Calculated properties

Task: estimate the RPBE on rescaled r²SCAN geometries result for the V_Al–He complex in cubic AlMo₃ (space group Pm3̄n, #223) (He next to 12 Mo) (remark: not checked against measurements).
Answer: interstitial He–vacancy binding energy without zero-point correction (positive = attractive) 2.71 eV and trapping energy of interstitial helium at the vacancy (positive if trapping is favourable, including r2SCAN zero-point energy) 2.74 eV

Q: What does r2SCAN meta-GGA give for an In atom (bonded to 5 O; to 6 O without the defect; 2.51 Å from the defect) at an O vacancy (charge +2; the missing O was bonded to 2 In and 1 Ga; nearest metals In at 1.7 Å, Ga at 2.1 Å, In at 2.5 Å, Ga at 2.8 Å and Zn at 3.0 Å) in In-Ga-Zn oxide (amorphous, 2:3:1 metal atomic ratio) (remark: not checked against measurements; a learned potential made the glass; includes a lasting rearrangement of the glass; without the cell's charged background, about 0.2 eV higher per unit of positive charge; with the core hole its sign may differ)?
A: The In 1s XPS binding energy shift (initial-state approximation) referenced to the mean of all In sites in the defect-free film is 0.52 eV and the initial-state chemical shift of the In 1s XPS binding energy from the same atom's defect-free value is 0.70 eV.

Q: What does PBEsol ΔSCF on r²SCAN+rVV10 geometries give for a surface Cu atom (bonded to 9 Cu, and to I and In of the adsorbate; level with the adsorbate-free surface's top heavy atom) beside reacted InI3 (split into In (on Cu) and 3 × I (on Cu)) on bare Cu(111) (coverage 1.14 per nm²) (remark: its lab check passed, but had no case like this; other products may be lower)?
A: The EB(Cu 2p3/2) (EF = 0, calibrated to one experimental line) is 932.81 eV and the XPS chemical shift of Cu 2p3/2 from the substrate component is 0.00 eV.

Task: estimate the harmonic transition-state theory on optB88-vdW//rev-vdW-DF2 result for the dissociation of Ni(cyclo[CCHCHCHCH])(CH₂CHCH₂)* into Ni(CH₂CHCH₂)* and cyclo[CCHCHCHCH]* on the Al-terminated NiAl(100) surface (remark: the same calculation in rev-vdW-DF2 missed its lab check on barriers; the saddle has no imaginary mode on a rigid slab; close to its periodic image, so may depend on the cell's size).
Answer: log10(k_rev/s⁻¹) at 300 °C, per site at unit coverages 4.6

Task: estimate the r2SCAN meta-GGA result for sodium interstitial at the Lomer edge dislocation in cubic C (space group Fd3̄m, #227) (Burgers vector 1/2⟨110⟩, line along ⟨110⟩, glide plane (001), core structure: 5/7 ring, one defect per 10.1 Å of line) (remark: this method missed its lab check in Si; the crystal between the cell's cores is strongly sheared).
Answer: binding energy to the dislocation (positive = attractive) for a mid-gap Fermi level, charge state 0 at the core and +1 in the bulk 10.11 eV, defect–dislocation binding energy for q = +1, positive for attraction 9.44 eV, defect–dislocation binding energy for q = 0, positive for attraction 11.11 eV and defect–dislocation binding energy for q = -1, positive for attraction 12.53 eV

Q: What does r2SCAN meta-GGA give for hexagonal Re (space group P6₃/mmc, #194) (in tension along [2-1-10], other stresses relaxed) (remark: in r2SCAN the structure is unstable, or nearly so, even before it's strained)?
A: The transverse strain ε_[0001] under an applied tensile strain of 1% is -0.2 %, the transverse strain ε_[0001] under an applied tensile strain of 2.5% is -0.5 %, the transverse strain ε_[0001] under an applied tensile strain of 5% is -1.3 % and the transverse strain ε_[0001] under an applied tensile strain of 7.5% is -2.2 %.

Task: estimate the DFT-LDA result for a bilayer of GaSe-type GaInS2 (S-Ga-In-S from the bottom) in AbbA AccA stacking (sites lettered from the bottom, anions in capitals) (remark: not checked against measurements).
Answer: stacking energy relative to AbbA BaaB 59.44 meV per unit cell, interlayer gap Δz between the interfacial atomic planes 3.636 angstrom and electrostatic potential difference (vacuum above minus vacuum below) -705.8 mV

Q: What does HSE06 hybrid DFT give for a Si vacancy near the interface of HfO₂/SiO₂ on (001)-oriented Si (1.7 Å into the Si from interface 1, the upper (001) face of Si against SiO2, at a site bonded to 4 Si) (remark: one site in one model; one charge is only metastable; a nearby site is lower; a lower state of another sort isn't counted; the defect moves or rebonds away from this site; includes a wider rearrangement of the stack; this method missed its lab check)?
A: The vertical charge transition level above the Si VBM (charge +2 → +1) is 0.17 eV, the energy gained by relaxing the defect in charge state +1 from the geometry of charge state +2 is 0.21 eV and the configuration-coordinate difference ΔQ between the +2 and +1 charge states is 2.4 amu^½ Å.

Task: estimate the rev-vdW-DF2 result for SiH₃SiH₂SiH₂ on nickel-terminated δ-Ni₂Si(100) (axes b < a < c) with a pre-existing silicon coverage of 13.4 atoms per nm² (1.05 nm² cell) (remark: the surface itself rearranges).
Answer: net charge of the adsorbed species by Bader analysis 0.06 e, work function shift upon adsorption -0.31 eV and ω_max of the adsorbate (harmonic) 2157 cm-1

Task: estimate the r²SCAN on HSE06 geometries result for the H interstitial paired with Al substituting for Hf (Hᵢ–Al_Hf) in ordered Hf₀.₅Zr₀.₅O₂ (space group Pc, #7) (polar orthorhombic phase, Hf and Zr in alternate (001) planes, charge -1, spin 1/2, about C1 symmetry, nucleus: Zr with 7 O at 2.06 to 2.48 Å, with the most spin) (remark: not checked against measurements; this charge is never the stable one).
Answer: ⁹¹Zr nuclear quadrupole coupling constant (NQCC) 43.6 MHz

Task: estimate the r2SCAN meta-GGA result for an O atom (of a hydroxyl; neighbours In at 2.17 Å (which has 5 O), In at 2.33 Å (6 O), In at 2.43 Å (5 O); H at 0.995 Å; 1.0 Å from the defect) at interstitial H (charge -1; as a hydroxyl; nearest metals In at 2.5 Å, In at 2.6 Å, In at 2.8 Å, In at 2.8 Å and In at 3.0 Å) in amorphous form of In₂O₃ (remark: not checked against measurements; a learned potential made the glass; it may ionize in a larger cell; metals trap two of the electrons, and in HSE06 such forms are almost never as stable as charge +1; includes a lasting rearrangement of the glass; without the cell's charged background, about 0.2 eV higher per unit of positive charge; with the core hole its sign may differ).
Answer: O 1s XPS binding energy shift (initial-state approximation) referenced to the mean of all O sites in the defect-free film 0.50 eV and initial-state chemical shift of the O 1s XPS binding energy from the same atom's defect-free value 1.17 eV

Task: estimate the r2SCAN meta-GGA result for an O atom (bonded to 1 Ga and 3 Zn at 1.89 to 2.01 Å) in amorphous oxide of Ga and Zn in the atomic ratio 1:5 (defect-free, quenched sample 5) (remark: such values missed their lab check; a learned potential made the glass).
Answer: C_Q(¹⁷O) 2.80 MHz and asymmetry parameter of the nuclear quadrupole interaction 0.69

Task: estimate the r2SCAN meta-GGA result for interstitial H at the Cd core of the 30° Shockley partial in CdTe (space group F-43m) (Burgers vector 1/6⟨112⟩, line along ⟨110⟩, glide plane (111), core structure: glide set, unreconstructed, one defect per 18.5 Å of line).
Answer: dNN(H), bulk, q = +1 1.67 angstrom and Lowdin charge of H, bulk defect in charge state +1 -0.06 e

Q: What does transition-state theory on r²SCAN+rVV10 give for the etch step (*C)3Si• + BCl3(g) → (*C)3SiCl + BCl2(g) (the dangling bond taking Cl from BCl3) on hydrogen-terminated 4H-SiC(0001) with one Si-H bond per top-layer Si atom (0.98 nm² cell) (remark: this method missed its lab check on barriers; on the hexagonally stacked one of this polytype's two terraces; semilocal DFT tends to lower or remove radicals' barriers)?
A: The base-10 logarithm of the reaction rate in s⁻¹ per unoccupied site, starting from the gaseous reactant at 1 Torr and 25 °C is -3.1, the base-10 logarithm of the reaction rate in s⁻¹ per unoccupied site, starting from the gaseous reactant at 1 Torr and 250 °C is -0.9, the base-10 logarithm of the reaction rate in s⁻¹ per unoccupied site, starting from the gaseous reactant at 1 Torr and 600 °C is 0.5, the base-10 logarithm of the first-order rate constant in s⁻¹ for reaction of the adsorbed reactant at 25 °C is 3.3, the base-10 logarithm of the first-order rate constant in s⁻¹ for reaction of the adsorbed reactant at 250 °C is 7.2 and the base-10 logarithm of the first-order rate constant in s⁻¹ for reaction of the adsorbed reactant at 600 °C is 9.2.

Q: What does HSE06 on r²SCAN geometries give for an O atom (bonded to 2 Ga and 1 Zn; 3.69 Å from the defect) at interstitial H (charge -1; as a hydroxyl; nearest metals Ga at 2.3 Å, Ga at 2.5 Å, Ga at 2.6 Å, Zn at 2.7 Å and Ga at 2.9 Å) in amorphous oxide of Ga and Zn in the atomic ratio 5:1 (remark: such values missed their lab check; a learned potential made the glass; metals trap two of the electrons)?
A: The C_Q(¹⁷O) is 5.77 MHz.

Task: estimate the PBE0-D3(BJ)//ωB97X-D3(BJ) result for the gas-phase dissociative electron attachment e⁻ + Te(tBu)Cl → TeCl + tBu⁻ (remark: not checked against measurements).
Answer: thermochemical reaction threshold ΔE(0 K) 2.23 eV

Task: estimate the HSE06 (partly with r²SCAN force constants) + T-matrix and Boltzmann transport result for Al substituting for Sn (AlSn) in rutile SnO₂ (space group P4₂/mnm, #136) (neutral, 1 unpaired electron, 1e20 defects/cm³) (remark: the same calculation in r2SCAN missed its lab check; leaves out scattering by the defect's spin or reorientation).
Answer: mean phonon relaxation rate due to defect scattering at 1.5 THz 3.3 ns⁻¹, mean phonon relaxation rate due to defect scattering at 2 THz 11 ns⁻¹, mean phonon relaxation rate due to defect scattering at 3 THz 52 ns⁻¹, mean phonon relaxation rate due to defect scattering at 4 THz 70 ns⁻¹, mean phonon relaxation rate due to defect scattering at 6 THz 86 ns⁻¹ and mean phonon relaxation rate due to defect scattering at 8 THz 99 ns⁻¹

Task: estimate the DD-PBE0 on HSE06 geometries result for the O interstitial paired with substitutional N (Oᵢ–N_Ge) in diamond-cubic Ge (space group Fd3̄m, #227) (at the measured lattice, charge 0, spin 1/2, about C1 symmetry, nucleus: Ge with 4 Ge at 2.45 Å, 4.01 Å from the atom with the most spin) (remark: the isotropic part lacks core polarization).
Answer: a_iso(⁷³Ge) -16.6 MHz and anisotropic ⁷³Ge hyperfine coupling constant b (A∥ = a + 2b) -1.81 MHz

Task: estimate the r2SCAN meta-GGA result for an As vacancy decorated with 2 F near the interface of Al₂O₃ on an Ga-terminated GaAs(001) substrate (1.7 Å into the GaAs from interface 1, the upper cation-terminated (001) face of GaAs against Al2O3) (remark: one site in one model; the defect moves or rebonds away from this site; includes a wider rearrangement of the stack; a lower state of another sort isn't counted; not checked against measurements).
Answer: total detachment energy of 2 F to free atoms at unchanged charge state +1 10.06 eV, binding energy vs. 2 free F atoms (bound if > 0), Fermi energy at the valence-band maximum of GaAs 10.06 eV and binding energy relative to 2 atomic F (positive if bound), Fermi level at the center of the GaAs bandgap 10.06 eV

Task: estimate the DFT-LDA result for wurtzite AlN with 8.33% Li and 8.33% Ta on the cation sublattice (stress-free, one quasi-random Al40Li4Ta4N48 cell, uniform polarization reversal through the layered hexagonal structure) (remark: not checked against measurements).
Answer: barrier height for polarization switching 49.8 meV per formula unit, energy offset of the reversed-polarization state from the starting state, without dopant migration -8.4 meV per formula unit and spontaneous polarisation along c, taken as half the switched charge 118.8 μC/cm²

Task: estimate the PBE0-D3(BJ)/SMD//B3LYP-D4 result for Si–N bond cleavage in the silicon nitride cluster model Si(NH₂)F₂-NHSiH₃ by HF with H₃PO₄ in aqueous solution (3 further explicit waters, etchant at 1 mol/L, its parts already together, an alternative to the lowest path found, associative path) (remark: this method missed its lab check; ωB97M-V's Si-N barriers are far below those from measured etch rates).
Answer: Gibbs free energy of activation ΔG‡ at 25 °C for the greatest climb from the reactants or any previously reached minimum 82.3 kJ/mol

Q: What does harmonic transition-state theory on optB88-vdW//rev-vdW-DF2 give for the WCl* → W* + Cl* elementary step on the (112) facet of tetragonal WSi₂ (Si termination, 12.1 Si/nm² precoverage) (1.24 nm² cell) (remark: the same calculation in rev-vdW-DF2 missed its lab check on clean surfaces' barriers; the surface itself rearranges)?
A: The log₁₀ of the forward rate constant kf (s⁻¹) at 200 °C is 7.5, the log₁₀ of the forward rate constant kf (s⁻¹) at 300 °C is 8.4 and the log₁₀ of the forward rate constant kf (s⁻¹) at 400 °C is 9.0.

Q: What does binary-encounter-Bethe (BEB) theory on G0W0 levels//ωB97X-D3(BJ) give for gaseous MoCl5(SMe) (name: pentachloro(methanethiolato)molybdenum) (remark: not checked against measurements; spin-contaminated)?
A: The ionization rate constant Kiz for Maxwellian electrons at Te = 2 eV is 7.2e-16 m³/s, the ionization rate constant Kiz for Maxwellian electrons at Te = 3 eV is 6.4e-15 m³/s, the ionization rate constant Kiz for Maxwellian electrons at Te = 5 eV is 4.3e-14 m³/s and the ionization rate constant Kiz for Maxwellian electrons at Te = 10 eV is 2.2e-13 m³/s.

Task: estimate the DD-PBE0 on HSE06 geometries result for an O self-interstitial paired with Ga substituting for Al (Oᵢ–Ga_Al) in sapphire (Al₂O₃) (charge -1, spin 1/2, about C1 symmetry, nucleus: Al with 7 O at 1.86 to 2.15 Å, 1.98 Å from the atom with the most spin, mean of 2 alike) (remark: this charge is never the stable one).
Answer: quadrupole coupling constant CQ(²⁷Al) 2.26 MHz and Voronoi spin population of the atom -0.009 electrons

Task: estimate the HSE06 hybrid DFT result for Al on Ge's site next to Al on Ge's site in rutile GeO2 (space group P42/mnm) (charge -1, spin 1/2, about Cs symmetry).
Answer: sum of Al atomic spin populations -0.01 electrons, sum of Ge atomic spin populations -0.01 electrons and sum of O atomic spin populations 1.03 electrons

Q: What does rev-vdW-DF2 give for the elementary step HCOOH* ⟶ CHOH* + O* on a Ru(101̄5) surface precovered with trimethylenemethane, C(CH2)3, at 2.2 nm⁻² (1.35 nm² cell, tmm: trimethylenemethane) (remark: this method missed its lab check on clean surfaces' barriers; the layer has a lower arrangement that the search missed; counts from the reactant's rearranged layer; the search may have missed a lower arrangement of the layer)?
A: The transition-state destabilization relative to the clean surface, both energies referenced to the gas (positive = less stable) is 0.06 eV.

Task: estimate the LAK on r²SCAN geometries result for an O atom (bonded to 2 Ga and 2 Zn; to 2 Ga and 1 Zn without the defect; 2.77 Å from the defect) at an O vacancy holding one H (charge -1; as H on metal; the missing O was bonded to 2 Ga and 1 Zn; nearest metals Ga at 1.2 Å, Ga at 1.7 Å, Zn at 2.7 Å, Ga at 3.5 Å and Zn at 3.6 Å) in amorphous Ga-Zn oxide (Ga:Zn = 1:1) (remark: such values missed their lab check; a learned potential made the glass; metals trap two of the electrons).
Answer: C_Q(¹⁷O) 3.39 MHz

Task: estimate the r²SCAN+rVV10 result for a single cobalt adatom at an A-type step, with its square microfacet, on Pd(111) (remark: the adatom is metastable, as it's lower once it enters or rearranges the surface; the slab's magnetism may be an artefact).
Answer: energy change for attachment to the step from the lower terrace, relative to the terrace site -0.941 eV

Q: What does BEEF-vdW + harmonic transition-state theory on rescaled rev-vdW-DF2 geometries and vibrations give for outward hopping of N atoms at the RuAl(110) surface with Al/Ru termination (the most weakly bound atom of an adsorbed layer of 5.3 N atoms/nm² (4 per cell), with the others left on the surface, from its most stable site up to 2.15 Å deep to that on the surface) (remark: not checked against measurements)?
A: The log10 of the rate coefficient in 1/s at 200 °C is 9.1, the log10 of the rate coefficient in 1/s at 300 °C is 9.8 and the log10 of the rate coefficient in 1/s at 400 °C is 10.3.

Task: estimate the LAK on r²SCAN geometries result for a Zn atom (bonded to 4 O; 3.74 Å from the defect) (the lower in coupling of 2 such) at interstitial H (charge -1; as a hydroxyl; nearest metals Zn at 2.5 Å, Zn at 2.6 Å, Ga at 2.7 Å, In at 2.7 Å and In at 2.8 Å) in In-Ga-Zn oxide (amorphous, 5:1:6 metal atomic ratio) (remark: such values missed their lab check; a learned potential made the glass; it may ionize in a larger cell; metals trap two of the electrons, and in HSE06 such forms are almost never as stable as charge +1; includes a lasting rearrangement of the glass; the sign means little, as η is near 1).
Answer: ⁶⁷Zn quadrupole coupling constant (C_Q) 25.1 MHz

Task: estimate the r²SCAN+rVV10 result for the etch step (*O)SiF(CH3)2 + HF(g) + NH3(g) → *OH + NH3(g) + SiF2(CH3)2(g) (HF breaking the last Si-O back bond, with NH3 as the proton's relay) on (101)-oriented α-cristobalite SiO₂ with 4.9 single surface silanol groups per square nanometer (1.63 nm² cell).
Answer: E_HOMO (slab, before reaction, vs. vacuum) -7.69 eV, E_LUMO (slab, before reaction, vs. vacuum) -1.24 eV, position of the slab's highest occupied electronic level after the step and loss of any gaseous product (vacuum level set to zero) -8.33 eV and lowest unoccupied energy level of the slab relative to vacuum after the reaction step and removal of any gaseous product -1.61 eV

Task: estimate the r2SCAN meta-GGA result for Sr on La's site next to interstitial H in rhombohedral LaAlO3 (space group R-3c) (charge 0, C1 symmetry, local vibrational mode: the 3rd highest of 3, a bend or wag of H across its bond to O).
Answer: mode kinetic energy fraction on the defect H 0.89, fraction of the mode's kinetic energy on one O atom 0.98 Å from the defect H atom 0.02 and angle between the c axis and the displacement of the defect H atom 75 deg